Tl5YS4 (space group P2/m) by r2SCAN+rVV10 -> bulk modulus 32 GPa